Calculated properties

Within DFT-PBEsol, Mg2SbAsO6 [Cmcm] is found to have an electron effective mass m* of 0.80 mₑ.